Calculated properties

cubic yttrium oxide (space group Ia-3, cubic), F_O-N_O, charge +1, spin 1/2, about C1 symmetry, nucleus: O with 4 Y at 2.21 to 2.34 Å, 4.64 Å from the atom with the most spin
functional: hybrid DFT (HSE06)
site-projected net spin of p character (PAW sphere): 0.012 electrons

SiO2/strained-Si0.75Ge0.25(110) (in-plane lattice constant of Si), Si atom (bonded to 3 O at 1.60 to 1.64 Å and 1 Si at 2.42 Å; 1.2 Å from the defect's centre; 1.8 Å into the amorphous SiO2 from the interface) at an O vacancy (charge 0; 0.6 Å into the amorphous SiO2 from the interface) in a stack
functional: r2SCAN ΔSCF on HSE06 geometries
remark: atoms' shifts narrowly missed their lab check; one small model of the interface; the frozen core made Si's shifts 12% too large in test molecules
Si 2p core-level shift relative to the same atom in the defect-free structure: -0.77 eV

Mg and Si co-doped wurtzite AlN (8.33% and 8.33% of cation sites, respectively), (0001)-oriented film at -1% epitaxial strain, biaxial, one Al40Mg4Si4N48 special quasirandom structure, uniform switching through the hexagonal layered (h-BN-type) phase
functional: DFT (PBEsol)
remark: not checked against measurements
ΔE_sw (switching barrier): 459.3 meV per formula unit
energy difference between the reversed and initial states at fixed dopant positions: 2.0 meV per formula unit
P_s along c (ΔP/2): 139.0 μC/cm²

AlClF2* → AlClF* + F* on the Al-terminated NiAl(100) surface
functional: RPBE//rev-vdW-DF2
activation barrier relative to the adsorbed reactant: 0.34 eV
apparent activation barrier, referenced to the gas-phase reactant: -1.70 eV

amorphous In-Ga-Zn oxide (In:Ga:Zn = 3:1:2), In atom (bonded to 6 O; 2.79 Å from the defect) at an O vacancy with one H 3.3 Å away (charge -1; as H on metal; the missing O was bonded to 3 In and 1 Zn; the metals nearest to the vacant site are In at 1.7 Å, In at 2.1 Å, In at 2.5 Å, In at 2.7 Å and Zn at 3.7 Å)
functional: HSE06 on r2SCAN geometries
remark: such values missed their lab check, which had only other elements; a learned potential made the glass; it may ionize in a larger cell; metals trap two of the electrons, and in HSE06 such forms are almost never as stable as charge +1
nuclear quadrupole interaction constant C_Q(¹¹⁵In): -183 MHz

amorphous In-Ga-Zn oxide (In:Ga:Zn = 5:1:6), O atom (bonded to 3 In and 1 Zn; 3.26 Å from the defect) at interstitial H (charge -1; as a hydroxyl; nearest metals Zn at 2.4 Å, Zn at 2.4 Å, Zn at 2.4 Å, Ga at 2.6 Å and In at 2.7 Å)
functional: DFT (r2SCAN)
remark: not checked against measurements; a learned potential made the glass; it may ionize in a larger cell; metals trap two of the electrons, and in HSE06 such forms are almost never as stable as charge +1; includes a lasting rearrangement of the glass; without the cell's charged background, about 0.2 eV higher per unit of positive charge; with the core hole its sign may differ
initial-state ΔBE(O 1s) vs. the O mean in the defect-free film: -0.25 eV
O 1s binding energy shift in the initial-state approximation, relative to the same atom without the defect: -0.09 eV

ordered Hf0.5Zr0.5O2 (space group Pc, monoclinic), N_O-N_O, polar orthorhombic phase, Hf and Zr in alternate (001) planes, charge -1, spin 1/2, on the O site with 2 Hf and 1 Zr at a mean 2.11 Å and the O site with 2 Hf and 2 Zr at a mean 2.19 Å, about C1 symmetry, nucleus: O with 2 Zr at 2.14 to 2.26 Å and 2 Hf at 2.15 to 2.25 Å, 2.79 Å from the atom with the most spin
functional: r2SCAN on HSE06 geometries
remark: this charge is never the stable one; in a test radical the isotropic part was over 25% off the all-electron value
¹⁷O isotropic hyperfine coupling constant: -12.5 MHz
anisotropic part b of the ¹⁷O hyperfine interaction (A∥ = a_iso + 2b): -4.52 MHz

initially bare Ge(100), with buckled dimers (p(2×2)), then modified (added O: 0.8 per nm²), recoil ejection of O from the surface, kick along the outward normal to the O atom, which has 2 O-Ge bonds to the surface and is outermost, 1.28 nm² cell at 0 K
functional: DFT (r2SCAN)
mean d_O-Ge to the surface prior to the kick: 1.81 Å
pre-recoil Bader charge Q_B of the O that receives the kick: -1.17 e

alpha-Al2O3 (space group R-3c), Na on Al's site, charge +1, spin 3/2, about C3 symmetry, nucleus: Al with 6 O at 1.83 to 2.00 Å, 1.86 Å from the atom with the most spin, mean of 3 alike
functional: hybrid DFT (HSE06)
remark: the ground state is unsure; the sign means little, as η is near 1
e²qQ/h of ²⁷Al: -2.15 MHz
asymmetry parameter of the electric-field-gradient (EFG) tensor: 0.98

wurtzite ZnO with Li on 4.17% of the cation sites and compensating vacancies on 2.08% of the O sites, stress-free, one quasi-random Zn46Li2O47 cell, lowest unconstrained path found for polarization reversal in 48 formula units
functional: r2SCAN+rVV10
V_TS per cation: 23.90 Å³
saddle-point c/a ratio: 1.601
calculated band gap (at the transition state): 1.20 eV

germanium dangling bond with two Si back-bonds and one Ge back-bond near the SiO2/Si0.5Ge0.5(001) interface, Si0.5Ge0.5 relaxed, 0.5 Å into the Si0.5Ge0.5 from interface 2, total charge 0, reaction: Ge-H + HCl → Ge-Cl + H2
functional: r2SCAN+rVV10 + transition-state theory with a kT/h prefactor
remark: one path at one site in one model; the start differs between HSE06 and r2SCAN; not checked against measurements
common logarithm of the forward rate coefficient in s⁻¹, with zero-point correction, at 125 °C: 5.7
common logarithm of the forward rate coefficient in s⁻¹, with zero-point correction, at 400 °C: 8.9

hydroxylated rutile SnO2(110), with 4.7 terminal OH and 4.7 bridging OH per nm², reaction O-H* + O-SnCl3* → (O)2SnCl2* + HCl (later ligand exchange; following O-H* + SnCl4 → O-SnCl3* + HCl; the grafted Sn is bonded to one O and one OH of the surface), 1.29 nm² cell
functional: ωB97M-V//r2SCAN+rVV10
remark: r2SCAN+rVV10 missed its lab check on barriers; sensitive to the slab's thickness
activation energy E_a: 1.14 eV
reverse activation barrier measured from the adsorbed final state: 0.31 eV
overall energy barrier including desorption (largest rise from any state to a later one): 1.31 eV

V_O with added N near the a-HfO2/a-Al2O3 interface, z = 0.1 Å into amorphous Al2O3, with z = 0 at interface 1
functional: hybrid DFT (HSE06)
remark: one site in one model; this method missed its lab check
isotropic 14N hyperfine parameter at the most spin-polarized atom in charge state +4: 41.2 MHz

reaction Co(iPr-amd)2* → Co(iPr-amd)* + iPr-amd* on Si-terminated CoSi2(111), iPr-amd: N,N'-diisopropylacetamidinate
functional: harmonic transition-state theory on RPBE//rev-vdW-DF2
remark: may be bound too weakly, as this method favours another spin
log10 of the reverse reaction rate per site in s⁻¹ at unit coverages and 300 °C: -15.7
log10 of the reactive sticking coefficient at 300 °C: -20.3

an extra C atom in amorphous Ta36Si14N50, in one cell, at the most stable site, with nearby atoms Si 1.84, Ta 2.16, Ta 2.19, Ta 2.19, Ta 2.25 Å away, without zero-point energy
functional: RPBE on rescaled r2SCAN geometries
remark: not checked against measurements; a most stable site has a host atom moved to another place, and a lower one may have been missed; a learned potential made the glass
solution energy per solute atom at the energetically preferred site, with respect to diamond: -0.19 eV

Y-substituted β-Ga2O3 (C2/m, Y on Ga sites, Y/(Y+Ga) = 8.33 at.%, 3.2×10²¹ cm⁻³), periodically repeated neutral dopants, site with 6 O neighbors, r2SCAN lattice constants of the pristine host, no SOC
functional: HSE06 on r2SCAN geometries
remark: not checked against measurements
dopant scattering strength for electrons 1.74 eV from the band edge at scattering vector 0.87 Å⁻¹, as rms matrix element times cell volume: 26 eV Å³